Crystal, Symmetry, System, Functional, Electrical resistivity at 300 K [uOhm cm]
ScYB4, P6/mmm, -, PBEsol, 11
NbZrB4, Immm, -, PBEsol, 7
ZrWSi2, P2_1/m, -, PBEsol, 81
Mo5Nb, Cmmm, with the lattice vectors of VMo5, r2SCAN, 5
GaPt2Ag4Si, P-6m2, with the lattice vectors of Mg4Pt2GaSi, PBEsol, 38
Zn2Co2Si, P-3m1, with the lattice vectors of Co2Al2Si, PBEsol, 14
NbZn2Ag, P4/mmm, -, PBEsol, 12
Al3Ca2, Immm, -, PBEsol, 21
PdZr2N, P6_3/mmc, -, PBEsol, 68
GaMgIr2, Fm-3m, -, r2SCAN, 3
Au2Cu2In, C2/m, -, r2SCAN, 8
Sc4O2SbTe, P-6m2, -, r2SCAN, 72